Computed values

compound, space group, system, method, remark, result, expt.
Ti2CaSrO6, "Pmn21, orthorhombic", -, DFT-r2SCAN, -, formation energy -3.48 eV per atom, -
BiPbAu, "F-43m, cubic", -, DFT-HSE06, -, computed band gap 0.00 eV, -
MgCo6GaC2, Fm-3m, +1.5% uniaxial strain along [111], BEEF-vdW, -, density of states within about 0.2 eV of the Fermi level 0.650 states/eV per atom; spin polarisation near the Fermi level -42.23 %; largest spin moment on one atom 0.220 μB, -
Al4PtNiCo2, "Pmm2, orthorhombic", -, DFT-r2SCAN, doubtful; without LO-TO splitting, highest zone-center phonon 376 cm⁻¹, -
Ni9PtCo2, "P4/mmm, tetragonal", -, MACE-MPA-0 (machine-learned potential), -, bulk modulus 222 GPa, -
Zn5Mg3S6Te2, "P3m1, trigonal", -, PET-OMAD-S (machine-learned potential), -, lowest optical phonon at the zone centre (negative if imaginary) 20.59 cm⁻¹, -
AlAuPd2, "P4/mmm, tetragonal", -, SOGGA, -, elastic constant C13 170.7 GPa; elastic constant C33 221.4 GPa; elastic constant C44 90.12 GPa; Poisson's ratio (Hill average) 0.361; longitudinal speed of sound in a polycrystal 4.611 km/s; transverse speed of sound in a polycrystal 2.148 km/s, -
NiAl2Mn2Co3, "P-4m2, tetragonal", -, DFT-PBEsol, -, formation energy -0.37 eV per atom, -
Ag2BiSbO4, C2, -, DFT-HSE06, -, electron effective mass 0.65 electron masses, -
BeCd3S2Te2, "Pmm2, orthorhombic", -, DFT-r2SCAN, -, formation energy -0.61 eV per atom, -
VNa3Te4, "P-43m, cubic", using the Ag3VTe4 cell parameters, TASK, -, electron effective mass 1.88 electron masses, -
InSbP2O8, "C2/m, monoclinic", -, r2SCANh, -, computed smallest direct gap 3.769 eV; median energy of the optical transitions 11.14 eV, -
Au4MgAs2, "P42/mnm, tetragonal", -, PBEsol+D3, -, density of states within about 0.4 eV of the Fermi level 0.222 states/eV per atom, -
Sn3Np, "P4/mmm, tetragonal", +1.5% equibiaxial strain in (100), MGGAC, -, density of states within about 0.4 eV of the Fermi level 0.495 states/eV per atom; largest spin moment on one atom 3.814 μB, "unstrained Sn3Np (AuCu3 type, Pm-3m): ordered moment 0.29 μB (for Np, from Mössbauer effect, not neutrons)"
AgKO2, "Cmcm, orthorhombic", -, DFT-PBEsol, -, volume 18.7 Å³ per atom, -
CoCu2I4, "Fmm2, orthorhombic", +2.25% equibiaxial strain in (001), MACE-MPA-0 (machine-learned potential), -, "energy relative to the unstrained cell 2.090 meV/atom; mean in-plane stress, positive in tension 0.466 GPa", -
W2SSe2Te, "P3m1, trigonal", "under biaxial strain of +1.6% in the (0001) plane, other dimensions fixed", r2SCAN+D3(BJ), -, "energy relative to the unstrained cell 7.648 meV/atom; mean in-plane stress, positive in tension 3.598 GPa", -
Sr3Tl, P4/mmm, on the lattice of Sr3Al, DFT-PBEsol, -, bulk modulus 22 GPa, -
Cu5Pt3, "P4mm, tetragonal", -, WC, -, density of states within about 0.2 eV of the Fermi level 0.570 states/eV per atom, -
Y2C3N6, "C2/m, monoclinic", -, DFT-PBEsol, -, volume 12.4 Å³ per atom, -
SrTiNiAs2, C2, -, DFT-PBEsol, -, formation energy -0.81 eV per atom, -
TaBe12, "I4/mmm, tetragonal", -, DFT-r2SCAN, -, formation energy -0.15 eV per atom, -
V2NbHfN4, "P4/mmm, tetragonal", -, DFT-PBEsol, -, formation energy -1.34 eV per atom, -
Al2FeV3C2, "P3m1, trigonal", +1% equibiaxial strain in (0001), DFT-r2SCAN, -, strain normal to the (0001) plane -0.654 %, -